r2SCAN on r2SCAN+rVV10 geometries gives a surface Co atom (bonded to H and 9 Co, and to P of the adsorbate; 0.1 Å above the adsorbate-free surface's top heavy atom) beside intact adsorbed PH3 on clean Co(0001) (surface concentration Γ = 1.19 nm⁻²) (remark: at best metastable, as a reacted form is lower) a Co Bader charge (ground state) of -0.06 e, a Bader charge of Co with the core hole (hole charge included) of -0.11 e, a ground-state local spin moment of Co of 1.34 μB and a local spin magnetic moment on Co in the core-hole state of 0.30 μB.